Simulation summary

interstitial H at the coincidence interface of tetragonal MoSi2(110) with two sheets of graphene, one solute atom per 0.71 nm², matched at 4:13 surface cells, rotated by 13.9°, graphene strained by 2.1% and 1.8% by RPBE+D4 (remark: the same calculation in r2SCAN missed its lab check; an idealized interface, with no sites tried inside the graphene) -> Rice-Wang change in the work of separation per solute atom (negative if embrittling) (solute on the MoSi2 fracture surface) -0.34 eV
gas-phase dissociative electron attachment e⁻ + SnMe3(CH2tBu) → SnMe2(CH2tBu) + CH3⁻ by ωB97M-V//ωB97X-D3(BJ) (remark: not checked against measurements) -> thermochemical threshold energy at 0 K 2.92 eV
Mn on the Ru site at the Σ3 (111)[1-10] symmetric tilt grain boundary of CsCl-type RuAl, 3.24 solute atoms per nm² by LDA + Landauer transport (remark: the same calculation in r2SCAN missed its lab check on pure metals' clean boundaries; the functionals differ widely on the added resistance; what a magnetic solute adds depends strongly on the functional; may not be converged) -> specific resistance added to the clean boundary's 0.040 fΩ m², specific resistance 1.53 fΩ m², mean electron reflection probability 68.0 %, Landauer conductance per area 0.4436 ×10¹⁵ S/m²
a-HfO2/1L-WS2 heterostructure, S atom (bonded to 3 W at 2.39 to 2.41 Å and 1 Hf at 2.94 Å; 1.5 Å into the monolayer WS2 from the interface) in a stack by PBEsol ΔSCF on HSE06+D3(BJ) geometries (remark: atoms' shifts narrowly missed their lab check; one small model of the interface) -> core-level S 2p binding-energy shift (relative to the mean line inside the monolayer WS2) 0.33 eV, initial-state part of the S 2p shift (relative to the mean line inside the monolayer WS2) 0.34 eV, final-state (screening) part of the S 2p shift (relative to the mean line inside the monolayer WS2) -0.01 eV